Computed values

SiF3–OSiH3 + H2O (aqueous Si–O cleavage assisted by NH3, SiO2 cluster model) (3 further explicit waters, etchant at 1 mol/L, an alternative to the lowest path found, associative path) was studied in PBE0-D3(BJ)/SMD//B3LYP-D4 (remark: this method missed its lab check), where its activation free energy at 25 °C (largest rise from the reactants or any earlier minimum) equals 57.6 kJ mol⁻¹. Within rev-vdW-DF2, the reaction SiFI* → SiI* + F* on Si-terminated ZrSi2(021) (axes c < a < b) (remark: this method missed its lab check) is found to have an energy barrier for the surface reaction from the adsorbed initial state of 0.56 eV. the gas-phase reaction LaCp3(AsH3) → LaCp3 + AsH3 was studied in CCSD(T)//PBE0-D3(BJ) (remark: not checked against measurements), where its bond strength as the dissociation enthalpy at T = 298 K equals 44.4 kJ mol⁻¹. SnO2 (P42/mnm) with a substitutional hydrogen concentration of 1.1×10²¹ cm⁻³ (2.08% of the oxygen positions) (periodic array of neutral dopants, at the undoped r2SCAN lattice, no spin-orbit coupling) was studied in TASK on r²SCAN geometries (remark: the same calculation in HSE06 missed its lab check), where its calculated dopant-induced band-gap change ΔE_g between host-derived band edges equals 0.222 eV. Within PBE0-D3(BJ), the gas-phase reaction ScCl3(NH3) → ScCl3 + NH3 (remark: not checked against measurements) is found to have a bond strength as the dissociation enthalpy at T = 298 K of 151.8 kJ mol⁻¹ and a reaction entropy change at 298 K, 1 bar of 130 J/(mol K). CH3C(CH2)NH2 adsorbed on Ni-terminated δ-Ni2Si(100) (axes b < a < c) was studied in RPBE//rev-vdW-DF2 (remark: the same calculation in rev-vdW-DF2 missed its lab check), where its ΔE_ads (negative for stable adsorption) equals -0.83 eV and its reaction energy to form it from the gases CH4, NH3 and H2 equals 2.82 eV. Within HSE06 on r²SCAN+rVV10 geometries, non-polar orthorhombic (Pbcn) HfO2 with uncompensated vacancies on 6.25% of the O sites (stress-free, Hf32O60 cell) (remark: not checked against measurements) is found to have a calculated bandgap energy (counting any defect levels) of 1.13 eV. gaseous C7F8⁺ (doublet, cation of: octafluorotoluene) was studied in ωB97X-D3(BJ), where its zero-point energy E_ZP equals 1.768 eV. A Zn atom (bonded to 4 O; 3.97 Å from the defect) at an O vacancy holding one H (charge +1; as H on metal; the missing O was bonded to 1 In, 1 Ga and 2 Zn; nearest metals Ga at 2.0 Å, Zn at 2.2 Å, Zn at 2.4 Å, In at 3.0 Å and Ga at 3.1 Å) in amorphous InGaZnO4 was studied in HSE06 on r²SCAN geometries (remark: such values missed their lab check; a learned potential made the glass; the sign means little, as η is near 1), where its zinc-67 quadrupolar coupling C_Q equals 18.5 MHz. Within r²SCAN, a Zn atom (bonded to 4 O; 3.44 Å from the defect) at an O vacancy (charge +2; the missing O was bonded to 2 In and 1 Ga; nearest metals In at 2.2 Å, Ga at 2.5 Å, Zn at 3.2 Å, Zn at 3.3 Å and In at 3.3 Å) in amorphous mixed oxide of indium, gallium and zinc in the atomic proportions 5:1:6 (remark: such values missed their lab check; a learned potential made the glass; includes a lasting rearrangement of the glass) is found to have a zinc-67 quadrupolar coupling C_Q of -20.0 MHz and an EFG tensor asymmetry of 0.33. Within PBEsol, random vacancies on the Ti sublattice of Al2Ti [Cmmm] (6.2 per 100 lattice sites, or 19% of the Ti sites) is found to have a typical Ti–Ti nearest-neighbor distance of 2.94 Å, a typical distance d(Ti–Al) to the closest Al atom of 2.71 Å and a typical Al–Al nearest-neighbor distance of 2.71 Å. Within harmonic transition-state theory on RPBE//rev-vdW-DF2, the reaction CH3NHCH2* → CH3NHCH* + H* on Ni(111) is found to have a decadic logarithm of the forward rate coefficient in s⁻¹ at 200 °C of 7.4, a decadic logarithm of the forward rate coefficient in s⁻¹ at 300 °C of 8.4, a decadic logarithm of the forward rate coefficient in s⁻¹ at 400 °C of 9.1 and a base-10 logarithm of the per-site reverse rate constant in s⁻¹ at 300 °C and unit coverages of 7.9. ReCoB [Pnma] (r2SCAN structure, axes b < a < c) was studied in PBEsol, where its average Fermi velocity equals 2.33 ×10⁵ m/s. Cleavage on the (100) plane of LiF [Fm-3m] (cut between atomic planes 1.99 Å apart, with Li and F outermost on both sides) was studied in r²SCAN (remark: on a k-mesh that may miss the band edges), where its calculated bandgap at a rigid opening displacement of 0.15 Å equals 10.16 eV, its calculated bandgap at a rigid opening displacement of 0.3 Å equals 9.89 eV, its calculated bandgap at a rigid opening displacement of 0.45 Å equals 9.52 eV, its calculated bandgap at a rigid opening displacement of 0.6 Å equals 9.13 eV, its calculated bandgap at a rigid opening displacement of 0.8 Å equals 8.66 eV and its calculated bandgap at a rigid opening displacement of 1.05 Å equals 8.16 eV. Within B2GP-PLYP-D3(BJ)//ωB97X-D3(BJ), the reaction InCl(OH2)(g) → InCl(g) + H2O(g) (remark: not checked against measurements) is found to have a dissociation energy at 0 K of 0.36 eV. Within r²SCAN on HSE06 geometries, Cr on Hf's site in monoclinic HfO2 [P21/c] (charge 0, spin 1, about C1 symmetry, nucleus: O with 3 Hf at 2.06 to 2.12 Å, 2.76 Å from the atom with the most spin) (remark: in a test radical the isotropic part was over 25% off the all-electron value) is found to have a ¹⁷O isotropic hyperfine coupling constant of -3.34 MHz and an anisotropic ¹⁷O hyperfine coupling constant b (A∥ = a + 2b) of -1.31 MHz.